RPBE run on TiNiSi2(001) slab (Pmmn), 9.7 Å thick finished: surface formation energy = 1.1 J m⁻²